First-principles data

| Compound | Space group | Functional | R at λ = 450 nm [%] | R at λ = 550 nm [%] | R at λ = 633 nm [%] | R at λ = 650 nm [%] |
|---|---|---|---|---|---|---|
| PtPd2RhBa8 | Cmmm | r²SCAN | 35 | 37 | 48 | 50 |